diamond cubic Si, zinc–zinc defect pair (Zn$_{Si}$–Zn$_{Si}$), charge 0, spin 1, about D3d symmetry, nucleus: Si with 4 Si at 2.36 Å, 4.42 Å from the atom with the most spin, mean of 6 alike; PBEsol on HSE06 geometries (remark: the ground state is unsure; probably depends on the cell's size); Voronoi spin population of the atom 0.003 electrons